DFT results

At the optB88-vdW level, cooperite (platinum(II) sulfide) (biaxial ε$_{∥}$ = -1%, (001) plane) shows a lowest optical phonon at the zone centre (negative if imaginary) of 99.30 cm⁻¹.
At the r2SCAN level, Al$_{2}$PN (P-4m2, #115) shows a lowest optical phonon at the zone centre (negative if imaginary) of 226.5 cm⁻¹.
At the Stillinger-Weber (force field) level, Zn$_{7}$HgSe$_{6}$Te$_{2}$ (Amm2, #38) shows a lowest optical phonon at the zone centre (negative if imaginary) of 50.94 cm⁻¹.
At the MACE-MPA-0 (machine-learned potential) level, CoMo$_{2}$ (Fmmm, #69) shows a lowest optical phonon at the zone centre (negative if imaginary) of 96.89 cm⁻¹.
According to PET-OMAD-S (machine-learned potential), Ta$_{3}$Nb$_{4}$N$_{7}$ (C2/m, #12) has a lowest optical phonon at the zone centre (negative if imaginary) of -83.95 cm⁻¹.
According to PBE+D3(BJ), α-mercury sulfide (biaxial ε$_{∥}$ = -2.25%, (10-10) plane) has a lowest optical phonon at the zone centre (negative if imaginary) of 35.31 cm⁻¹.
According to PBE, MgZnO2 (P3m1) (+1.5% shear strain between [1-100] and [11-20]) has a lowest optical phonon at the zone centre (negative if imaginary) of 128.0 cm⁻¹.
At the Stillinger-Weber (force field) level, an ultrathin sheet of WS$_{2}$ (tungsten disulfide) (strained +2% along both in-plane axes) shows a lowest optical phonon at the zone centre (negative if imaginary) of 276.0 cm⁻¹.
At the PBEsol level, hexagonal lithium antimonide (same cell size and shape as Li$_{3}$Bi) shows a lowest optical phonon at the zone centre (negative if imaginary) of 51.24 cm⁻¹, a mean electronic relative permittivity of 8.357 and a long-wavelength refractive index (mean over directions) of 2.891.
According to vdW-DF-cx, zinc-blende GaAs (F-43m) (+2% uniaxial strain along [111], other dimensions held) has a lowest optical phonon at the zone centre (negative if imaginary) of 248.2 cm⁻¹.
At the MACE-MPA-0+D3(BJ) (machine-learned potential) level, HfZrTi2Se8 (Pm) shows a lowest optical phonon at the zone centre (negative if imaginary) of 61.62 cm⁻¹.
According to EAM (force field), AlW$_{6}$ (Fmmm, #69) has a lowest optical phonon at the zone centre (negative if imaginary) of 39.95 cm⁻¹.